Calculated properties

PBE gives Sn (Pm-3m) (started as R-3m) (remark: doubtful) an energy relative to the Pm-3m structure of -13.96 meV/atom. vdW-DF-cx predicts that CsF3Pb (Amm2) has an energy relative to the Pm-3m structure of -8.76 meV/atom. PBE gives SrZrO3 (P4mm) an energy relative to the Pm-3m structure of -3.59 meV/atom. LDA predicts that tetragonal PbTiO3 (P4mm) has an energy relative to the Pm-3m structure of -17.40 meV/atom. LDA gives PbZrO3 (P4mm) (remark: doubtful: it includes the strain energy of another functional's geometry) an energy relative to the Pm-3m structure of -40.75 meV/atom. r²SCANh predicts that O3SnZr (P4mm) (remark: doubtful: it includes the strain energy of another functional's geometry) has an energy relative to the Pm-3m structure of -134.0 meV/atom. PBEsol predicts that GaSb has an energy relative to the Pm-3m structure of -233.4 meV/atom. SCAN gives RbF (P63/mmc) an energy relative to the Pm-3m structure of 7.15 meV/atom. PW91 predicts that AlO3Y (I4/mcm) (remark: doubtful: it includes the strain energy of another functional's geometry) has an energy relative to the Pm-3m structure of -82.51 meV/atom. PBE predicts that tetragonal BaO3Ti has an energy relative to the Pm-3m structure of -11.49 meV/atom. PBE gives rhombohedral Sb (R-3m) (remark: doubtful: it includes the strain energy of another functional's geometry) an energy relative to the Pm-3m structure of -67.57 meV/atom. PW91 gives perovskite BaO3Sn (relaxed from R3m) (remark: doubtful: it includes the strain energy of another functional's geometry) an energy relative to the Pm-3m structure of -0.32 meV/atom. HSEsol gives HfO3Pb (P4mm) (remark: doubtful: it includes the strain energy of another functional's geometry) an energy relative to the Pm-3m structure of -39.08 meV/atom. PBE gives In (Im-3m) (remark: doubtful) an energy relative to the Pm-3m structure of -74.33 meV/atom. LDA gives tetragonal SrHfO3 (I4/mcm) (remark: doubtful: it includes the strain energy of another functional's geometry) an energy relative to the Pm-3m structure of -40.23 meV/atom. PET-OMat-S (machine-learned potential) predicts that As (C2/m) (remark: doubtful: it includes the strain energy of another functional's geometry) has an energy relative to the Pm-3m structure of 0.91 meV/atom. PBEsol+D3(BJ) predicts that SrSnO3 (Imma) has an energy relative to the Pm-3m structure of -46.74 meV/atom. MACE-MPA-0 (machine-learned potential) predicts that T1-phase NaNbO3 has an energy relative to the Pm-3m structure of -18.51 meV/atom. LDA gives trigonal Se (P3221) (remark: doubtful) an energy relative to the Pm-3m structure of -75.66 meV/atom. PBEsol gives Na3SI (R3m) (remark: doubtful: it includes the strain energy of another functional's geometry) an energy relative to the Pm-3m structure of 0.02 meV/atom. PBEsol gives cubic BaO3Zr (Pm-3m) (initial space group Amm2) an energy relative to the Pm-3m structure of 0.00 meV/atom. PBEsol gives orthorhombic KNbO3 an energy relative to the Pm-3m structure of -5.60 meV/atom. PBE predicts that Br3CsPb (I4/mcm) has an energy relative to the Pm-3m structure of -17.56 meV/atom. WC predicts that CaO3Sn (P4mm) (remark: doubtful: it includes the strain energy of another functional's geometry) has an energy relative to the Pm-3m structure of -28.91 meV/atom.